DFT results

At the DFT (PBEsol) level, the band of the antisymmetric Al-C stretch of CH3 bonded to Al (mixed with the skeletal bend at Al bonded to two C and two O; one mode per cell) at the reacting site after the step O-H* + AlMe3 → O-AlMe2* + CH4 on amorphous InGaZnO₄ with a surface OH density of 6.9 nm⁻² (1.2 nm² supercell) (remark: not checked against measurements; one small patch, and a learned potential made the glass; the product may have lower forms) shows an infrared intensity (per cell, field normal to the surface) of 6.4 km/mol.

At the rev-vdW-DF2 level, the band of the rock of CH3 bonded to Si (the highest in wavenumber of 3 such; 3 modes per cell) at the reacting site before the step O-SiMe3* + WF6 → O-WF5* + SiMe3F (earlier: SiMe3(NMe2) binds at O-H and loses NMe2 as HNMe2) on α-cristobalite SiO2(101) with 4.9 single silanols per nm² (1.6 nm² cell) (remark: not checked against measurements) shows an infrared intensity (per cell, field normal to the surface) of 17 km/mol.

At the DFT (PBEsol) level, the band of the Mo-O stretch of OH bonded to Mo and Zn (mixed with the skeletal bend at Zn bonded to four O; one mode per cell) at the reacting site after the step O-H* + MoO2Cl2 → O-MoO2Cl* + HCl on hydroxylated wurtzite ZnO(0001) surface at a bridging OH coverage of 5.6 nm⁻² (1.1 nm² supercell) (remark: not checked against measurements; the slab has an unscreened polarization field; the product may have lower forms; rough, from few k-points) shows an infrared intensity (per cell, summed over both in-plane directions) of 370 km/mol.

According to r²SCAN+rVV10, the band of the symmetric Mo-O stretch of O bonded to La and Mo (one mode per cell) at the reacting site after the step MoO2Cl2 → MoO2Cl* + Cl* on bare hexagonal La₂O₃(0001) (1.2 nm² supercell) (remark: not checked against measurements; the product may have lower forms) has an infrared intensity (per cell, field normal to the surface) of 69 km/mol.

According to rev-vdW-DF2, the band of the antisymmetric deformation of CH3 bonded to N (mixed with the umbrella of CH3 bonded to N; the lower in wavenumber of 2 such; 3 modes per cell) at the reacting site after the step Si-H* + Hf(NEtMe)4 → Si-Hf(NEtMe)3* + HNEtMe on Si(111):H with one H on every atop site (1.2 nm² supercell) (remark: not checked against measurements; the product may have lower forms) has an infrared intensity (per cell, field normal to the surface) of 4.8 km/mol.

At the r²SCAN+rVV10 level, the band of the symmetric N-H stretch of weakly hydrogen-bonded NH2 bonded to Si (one mode per cell) at the reacting site after the step N-H* + Hf(NMe2)4 → N-Hf(NMe2)3* + HNMe2 on amorphous Si3N4 with 4.3 NH2 and 4.3 NH per nm² (1.2 nm² cell) (remark: not checked against measurements; one small patch, and a learned potential made the glass; the product may have lower forms) shows an infrared intensity (per cell, field normal to the surface) of 1.4 km/mol.

At the rev-vdW-DF2 level, the band of the O-H stretch of weakly hydrogen-bonded OH bonded to Si (one mode per cell) at the reacting site after the step O-H* + Hf(NMe2)4 → O-Hf(NMe2)3* + HNMe2 on 4H-SiC(0001), with one OH on each top Si atom (1.0 nm² cell) (remark: not checked against measurements; an idealized termination; the product may have lower forms) shows an infrared intensity (per cell, field normal to the surface) of 17 km/mol.

According to rev-vdW-DF2, the band of the skeletal bend at CH bonded to two C and Ru (mixed with the skeletal bend at Ru bonded to five C and four Ta; bend of CH bonded to two C and Ru; the higher in wavenumber of 2 such; 2 modes per cell) at the reacting site after the step RuCp2 → Ru(C5H5)* + C5H5* on Ta(110) with no preadsorbed species (1.2 nm² supercell) (remark: not checked against measurements; the product may have lower forms) has an infrared intensity (per cell, field normal to the surface) of 0.0 km/mol.